Simulation summary

1. NbTi₂C₃ (space group P3̄m1, #164), neutral vacancy on the Ti sublattice (V_{Ti}), 24 atoms per supercell, pure elements as reference: DFT-HSE06 (remark: doubtful: it includes the strain energy of another functional's geometry) E_f 8.66 eV
2. Sr₂Pd₃AsP₂ (space group Immm, #71), neutral vacancy on the Sr sublattice (V_{Sr}) (next to 4 As, 2 P and 8 Pd), 32 atoms per supercell, pure elements as reference: SG4 (remark: doubtful: it includes the strain energy of another functional's geometry) E_f 4.15 eV